| compound | case | theory | remark | result |
|---|---|---|---|---|
| substitutional Sn impurity at a lattice site 4.3 Å beneath the (111) surface of Rh | - | rev-vdW-DF2 | - | z(Sn) − z(top atoms of clean surface) -4.32 Å; off-center displacement of Sn 0.02 Å; nearest-neighbor Sn–Rh distance 2.72 Å; net Bader charge of Sn 0.85 e; largest host-lattice atomic displacement u$_{max}$ 0.11 Å |
| one tin atom incorporated at the ruthenium lattice site 0.2 Å below the ruthenium/silicon-terminated (110) surface of RuSi with the CsCl-type structure | optimized geometry has Sn off its nominal site | rev-vdW-DF2 | - | z(Sn) − z(top atoms of clean surface) 1.65 Å; off-center displacement of Sn 1.96 Å; nearest-neighbor Sn–Ru distance 2.81 Å; nearest-neighbor Sn–Si distance 2.86 Å; net Bader charge of Sn 0.44 e; largest host-lattice atomic displacement u$_{max}$ 0.18 Å |
| substitutional tin impurity on a host site 3.9 Å below the stepped (10$\bar{1}$5) face of ruthenium | - | rev-vdW-DF2 | - | z(Sn) − z(top atoms of clean surface) -3.82 Å; off-center displacement of Sn 0.06 Å; nearest-neighbor Sn–Ru distance 2.70 Å; net Bader charge of Sn 0.60 e; largest host-lattice atomic displacement u$_{max}$ 0.16 Å |
| Sn in place of one Ir atom 0.6 Å below the Si-terminated IrSi(011) surface | axes b < a < c, Sn relaxes off the site | rev-vdW-DF2 | metastable, as the impurity lies lower away from the site | z(Sn) − z(top atoms of clean surface) 0.91 Å; off-center displacement of Sn 1.60 Å; nearest-neighbor Sn–Ir distance 2.68 Å; nearest-neighbor Sn–Si distance 2.84 Å; net Bader charge of Sn 0.56 e; largest host-lattice atomic displacement u$_{max}$ 0.34 Å |